α-Fe; r2SCAN; formation energy 0.00 eV per atom
BaPdGa (P213); r2SCAN; formation energy -0.70 eV per atom
Ca9In4 (I4/m); r2SCAN; formation energy -0.43 eV per atom
Rb2BeSiSe4 (Fddd); r²SCAN+rVV10; formation energy -1.08 eV per atom
Ta3Br7 (Cmce); r²SCAN+rVV10; formation energy -1.02 eV per atom
Co2O3 (Pbcn); r²SCAN+U; formation energy -1.13 eV per atom
Sc4GeAsTe2 (P2/m); r2SCAN; formation energy -1.36 eV per atom
NaCaFe2Si4O12 (P1); r²SCAN+U; formation energy -2.79 eV per atom
NbVNi (Amm2); r2SCAN; formation energy -0.18 eV per atom
GaAlGe (F-43m); r2SCAN; formation energy 0.15 eV per atom
SrCa14Mg (P4/mmm); r2SCAN; formation energy 0.02 eV per atom
CrAu8Zn2 (C2/m); r2SCAN; formation energy -0.12 eV per atom
LiHgPaCl6 (P-31c); r²SCAN+rVV10; formation energy -1.85 eV per atom
Sr2Ir3CuSb4 (P-4m2); r2SCAN; formation energy -0.56 eV per atom
UPt2Si2 (C2/m); r2SCAN; formation energy -0.88 eV per atom
La2PbSb (Cmcm); r²SCAN+rVV10; formation energy -1.15 eV per atom